Simulation summary

Calculations on the Zr adatom on Si-terminated C49 ZrSi2(130) (ideal cut, lowest-energy termination) with PBEsol + transition-state theory with r²SCAN vibrations (remark: the same calculation in r2SCAN missed its lab check on pure metals' adatoms; its lowest form is Si vacancy plus Si adatom plus Zr adatom; a lower path may exist; may depend on the cell's size; uses lower magnetic states in which it wasn't relaxed; this ideal face wouldn't be stable in equilibrium) yield a base-10 logarithm of the defect diffusion coefficient (cm²/s) across [001] at 300 °C of -22.9, a log10(δD_s / cm³ s⁻¹) at 100 °C across [001], stoichiometric crystal of -67.7, a log10(δD_s / cm³ s⁻¹) at 300 °C across [001], stoichiometric crystal of -46.7 and a log10(δD_s / cm³ s⁻¹) at 400 °C across [001], stoichiometric crystal of -40.9.